First-principles data

| Compound | Symmetry | Case | Theory | Substitutional energy [eV] |
|---|---|---|---|---|
| monoclinic tungsten diphosphide | - | point defect Bi_P (6-fold site), 1 in 24 | PET-OMat-S (machine-learned potential) | 3.1 |
| ordered ZnSe0.375Te0.625 | P3m1, no. 156 | point defect P_Te (site 5 of 5), 1 in 15 | DFT-PBEsol | 0.9 |